| formula | system | theory | remark | thermodynamic energy threshold E_thr at 0 K [eV] |
|---|---|---|---|---|
| reaction CHClBrI(g) + e⁻ → CHClI(g) + Br⁻(g) | - | r2SCAN-D4//ωB97X-D3(BJ) | not checked against measurements | -0.98 |
| gas-phase dissociative ionization e⁻ + RhCp(CO)(CNMe) → RhCp(CO)⁺ + CNMe + 2 e⁻ | CNMe: methyl isocyanide | PBE0-D3(BJ)//ωB97X-D3(BJ) | not checked against measurements | 9.23 |
| gas-phase dissociative ionization e⁻ + GeHMeCl → GeMeCl⁺ + H + 2 e⁻ | - | r2SCAN-D4//ωB97X-D3(BJ) | not checked against measurements | 10.59 |
| the gas-phase ion-pair formation e⁻ + ZnMe(SH) → Zn(SH)⁻ + CH3⁺ + e⁻ | - | CCSD(T)//ωB97X-D3(BJ) | not checked against measurements | 11.25 |
| the gas-phase dissociative electron attachment e⁻ + RuF2(CO)2 → RuF(CO)2⁻ + F | - | CCSD(T)//ωB97X-D3(BJ) | not checked against measurements; a ground state's spin is unsure | 0.53 |
| gas-phase dissociative electron attachment e⁻ + Nb(NtBu) → Nb + NtBu⁻ | - | PBE0-D3(BJ)//ωB97X-D3(BJ) | not checked against measurements | 4.89 |
| gas-phase dissociative ionization e⁻ + Mo(MeCp)2 → Mo(MeCp)⁺ + MeCp + 2 e⁻ | - | PBE0-D3(BJ)//ωB97X-D3(BJ) | not checked against measurements | 10.93 |
| gas-phase dissociative electron attachment e⁻ + 1,4-C6H4(NH2)2 → C6H6N (SMILES Nc1cc[c]cc1) + NH2⁻ | parent molecule: 1,4-diaminobenzene | B2GP-PLYP-D3(BJ)//ωB97X-D3(BJ) | not checked against measurements | 3.75 |